PBEsol gives Br<sub>2</sub>Cl<sub>2</sub>Li<sub>2</sub>Zn in No. 35 (remark: doubtful) a hole effective mass m<sub>h</sub>* harmonically averaged over directions of 1.093 m_e.

HLE16 gives In2Ga3P3As2 in R3m a hole effective mass m<sub>h</sub>* harmonically averaged over directions of 0.218 m_e.